tetragonal Al2B3N5 (I-4m2), +1% equibiaxial strain in (100) / HSE06 / volume: 7.6 Å³/atom
tetragonal In2AlGaTe4 (I-42m) / r²SCAN / formation energy per atom: -0.41 eV atom⁻¹
rhombohedral AsSeBr (R3m), with the lattice vectors of SbSeBr / HSE06+D3(BJ) / calculated Eg (direct): 1.719 eV
tetragonal Zr5Zn (P4/mmm) / r²SCAN / density of states within about 0.2 eV of the Fermi energy: 1.231 states/eV per atom / free-carrier plasma energy averaged over all directions: 4.267 eV / ωp (basal plane): 4.750 eV / (ρλ)_avg over directions: 10.09 10⁻¹⁶ Ω m² / ab-plane ρ × λ: 8.166 10⁻¹⁶ Ω m² / ρλ product along [001]: 19.09 10⁻¹⁶ Ω m²
orthorhombic WRuAg2 (Ama2) / vdW-DF-cx (remark: doubtful: it includes the strain energy of another functional's geometry) / formation energy per atom: 0.55 eV atom⁻¹
tetragonal Ta2Ag (P4/nmm) / HSE06 / density of states within about 0.2 eV of the Fermi energy: 0.464 states/eV per atom / VRH shear modulus G: 66.36 GPa / VRH-averaged elastic modulus E: 176.6 GPa / elastic constant C11: 244.3 GPa / elastic constant C12: 151.8 GPa / elastic constant C13: 137.0 GPa
tetragonal RhNiZn2 (P4/mmm) / HSE06 / lowest q = 0 optical phonon frequency ν_opt (minus sign if imaginary): 94.71 1/cm
monoclinic Cu2GaBTe2Se2 (C2) / r²SCAN / volume: 21.9 Å³/atom